DFT results

Within PBEsol, a neutral missing platinum atom in AlMgPt<sub>2</sub> (I4/mmm, tetragonal) (32-atom cell) is found to have an electronic density of states near the Fermi level (within about 0.4 eV) of 0.300 states/eV per atom.
A neutral missing zinc atom (13-fold site) in BaLa<sub>2</sub>Zn<sub>3</sub> (P4/mmm, tetragonal) (24-atom cell) was studied in HSE06, where its electronic density of states near the Fermi level (within about 0.4 eV) equals 0.744 states/eV per atom.
Within PBEsol, a neutral missing aluminum atom (14-fold site) in Al<sub>3</sub>Co<sub>2</sub>Ni<sub>2</sub>Pt (Cmmm, orthorhombic) (32-atom cell) is found to have an electronic density of states near the Fermi level (within about 0.4 eV) of 0.929 states/eV per atom.
Within vdW-DF-C09, IrLa<sub>2</sub>Ni<sub>4</sub>Sb<sub>3</sub> (P-4m2, tetragonal) is found to have an electronic density of states near the Fermi level (within about 0.4 eV) of 0.920 states/eV per atom.
Within AM05, a neutral missing iridium atom in IrTa<sub>7</sub> (Pm-3, cubic) (32-atom cell) is found to have an electronic density of states near the Fermi level (within about 0.4 eV) of 0.977 states/eV per atom.
Within r2SCAN, a neutral missing aluminum atom (14-fold site) in Al<sub>3</sub>Co<sub>4</sub>Ti<sub>2</sub> (P-3m1, trigonal) (36-atom cell) is found to have an electronic density of states near the Fermi level (within about 0.4 eV) of 0.374 states/eV per atom, a spin polarization ratio near the Fermi energy of 46.38 %, a net μ<sub>spin</sub> per cell of 16.64 Bohr magnetons and a largest local spin magnetic moment μ<sub>spin</sub> of 1.427 Bohr magnetons.
A neutral indium-on-niobium antisite defect (site 2 of 4) in InNb<sub>15</sub> (Pm-3m, cubic) (32-atom cell) was studied in r2SCAN, where its electronic density of states near the Fermi level (within about 0.4 eV) equals 0.982 states/eV per atom.
Within r2SCAN+SOC, RuCuPt3Al2 (I4mm) is found to have an electronic density of states near the Fermi level (within about 0.4 eV) of 0.663 states/eV per atom.
Within HSE06, a neutral iridium-on-zinc antisite defect in GaIr<sub>2</sub>Zn (Fm-3m, cubic) (32-atom cell) is found to have an electronic density of states near the Fermi level (within about 0.4 eV) of 0.207 states/eV per atom.
Within optB88-vdW, Ni<sub>4</sub>Sb<sub>3</sub>SnSr<sub>2</sub> (P-4m2, tetragonal) is found to have an electronic density of states near the Fermi level (within about 0.4 eV) of 0.596 states/eV per atom.
Ni<sub>4</sub>Pd<sub>5</sub> (Immm, orthorhombic) was studied in r2SCAN, where its electronic density of states near the Fermi level (within about 0.4 eV) equals 0.929 states/eV per atom, its spin polarization ratio near the Fermi energy equals -68.74 % and its largest local spin magnetic moment μ<sub>spin</sub> equals 1.012 Bohr magnetons.
A neutral zirconium-on-scandium antisite defect in HfScZr<sub>6</sub> (Amm2, orthorhombic) (32-atom cell) was studied in r2SCAN, where its electronic density of states near the Fermi level (within about 0.4 eV) equals 0.875 states/eV per atom.
Within r2SCAN-L, lead at the gallium position in As<sub>2</sub>GaPd<sub>7</sub> (I4/mmm, tetragonal) (1 in 5) is found to have an electronic density of states near the Fermi level (within about 0.4 eV) of 0.394 states/eV per atom.
Gallium at the molybdenum position (6-fold site) in B<sub>2</sub>Mo<sub>3</sub> (P4/mbm, tetragonal) (1 in 18) was studied in PBEsol, where its electronic density of states near the Fermi level (within about 0.4 eV) equals 0.496 states/eV per atom.
Within r2SCAN, Yb5Cu2Cd (Fmmm) is found to have an electronic density of states near the Fermi level (within about 0.4 eV) of 0.548 states/eV per atom.
Tungsten at the tantalum position in MoPdTa<sub>2</sub> (P4/mmm, tetragonal) (1 in 16) was studied in HISS, where its electronic density of states near the Fermi level (within about 0.4 eV) equals 0.592 states/eV per atom.